First-principles data

| Crystal | Case | Theory | Remark | Result |
|---|---|---|---|---|
| amorphous SiO2 with 4.1 OH/nm² | reaction O-H* + MoO2Br2 → O-MoO2Br* + HBr at a full inhibitor layer of bis(dimethylamino)dimethylsilane (bound by SiMe2(NMe2)2 + H* → SiC4H12N* + C2H7N; 2.1 per nm²), 1.45 nm² cell, gas at 10 Pa | transition-state theory on HSE06-D3(BJ)//r2SCAN+rVV10 | not checked against measurements; an unconfirmed saddle; one patch of a glass that a learned potential made; the slab has a lower form; with estimated vibrations | Arrhenius activation energy of the reaction from the adsorbed state at 400 °C 0.82 eV; lg(k/s⁻¹) for the reaction starting from the adsorbed state, 400 °C 7.1; decadic logarithm of the reverse reaction rate constant, k in s⁻¹, at 400 °C 10.8; decadic logarithm of the reaction probability per incident molecule at 400 °C -5.1 |
| β-Si3N4(0001) with surface group densities of 6.0 nm⁻² (OH) and 6.0 nm⁻² (NH) | reaction OH* + EtOH → OEt* + H2O (EtOH = ethanol), 1.50 nm² cell, gas at 10 Pa | transition-state theory on ωB97M-V//r2SCAN+rVV10 | r2SCAN+rVV10 missed its lab check on sticking probabilities; the slab has a lower form | Arrhenius activation energy of the reaction from the adsorbed state at 250 °C 2.19 eV; lg(k/s⁻¹) for the reaction starting from the adsorbed state, 250 °C -9.1; decadic logarithm of the reverse reaction rate constant, k in s⁻¹, at 250 °C -7.5; decadic logarithm of the reaction probability per incident molecule at 250 °C -19.5 |
| amorphous Al2O3 with 7.2 OH/nm² | reaction O-H* + MoO2Br2 → O-MoO2Br* + HBr at a full inhibitor layer of bis(dimethylamino)dimethylsilane (bound by SiMe2(NMe2)2 + H* → SiC4H12N* + C2H7N; 1.8 per nm²), less one molecule per cell,, 1.11 nm² cell, gas at 10 Pa | transition-state theory on HSE06-D3(BJ)//r2SCAN+rVV10 | not checked against measurements; one patch of a glass that a learned potential made; the slab has a lower form; with estimated vibrations | Arrhenius activation energy of the reaction from the adsorbed state at 400 °C 0.73 eV; lg(k/s⁻¹) for the reaction starting from the adsorbed state, 400 °C 7.8; decadic logarithm of the reverse reaction rate constant, k in s⁻¹, at 400 °C 8.8; Arrhenius desorption energy E_des of the gaseous product, T = 400 °C 0.35 eV; log10 of the desorption rate constant of the gaseous product in s⁻¹ at 400 °C 12.1; decadic logarithm of the reaction probability per incident molecule at 400 °C 0.0 |
| clean (0001) surface of ruthenium | reaction Hf(NMe2)4 → Hf(NMe2)3* + NMe2* (Hf(NMe2)4 = tetrakis(dimethylamido)hafnium) at a full inhibitor layer of 1,2,4-triazole (bound by triazole → C2H3N3*; 3.8 per nm²), less one molecule per cell,, 1.57 nm² cell, gas at 10 Pa | transition-state theory on optB88-vdW//r2SCAN+rVV10 | not checked against measurements; from a constrained structure, not a true saddle; the inhibitors move aside, over an unknown barrier; the rate leaves out the wait in a deeper state, so may be far too fast; the top may be a constrained point on the way into the layer; with estimated vibrations | Arrhenius activation energy of the reaction from the adsorbed state at 250 °C 0.37 eV; lg(k/s⁻¹) for the reaction starting from the adsorbed state, 250 °C 8.5; decadic logarithm of the reverse reaction rate constant, k in s⁻¹, at 250 °C 7.0; log₁₀ of the forward reaction rate per surface site (s⁻¹) at 250 °C, back reaction ignored 3.4 |